{"compound": "cubic gallium monoarsenide", "system": "H-vacancy pair (H_i–Vac_As), charge -1, spin 1/2, about C1 symmetry, nucleus: As with 4 Ga at 2.44 to 2.48 Å, 2.48 Å from the atom with the most spin", "method": "r²SCAN on HSE06 geometries", "remark": "this charge is never the stable one", "arsenic-75 quadrupolar coupling constant CQ [MHz]": 20.8, "net unpaired spin inside the atomic Voronoi polyhedron [electrons]": 0.057}